Calculated properties

When tetragonal SrRuO$_3$ (space group I4/mcm, no. 140) is calculated with DFT (r2SCAN), the distance between the nearest ruthenium and oxygen atoms is 1.98 Å and the distance between the nearest strontium and oxygen atoms is 2.56 Å. When the chromium fluoride CrF$_3$ (space group R-3c, no. 167) is calculated with r²SCAN+U, the distance between the nearest chromium and fluorine atoms is 1.91 Å.